crystal; symmetry; method; v_t (polycrystal) [km/s]; Debye temperature from elastic constants [K]
triclinic CsAlC2S5O; P1; SevenNet-0 (machine-learned potential); 1.904; 223.4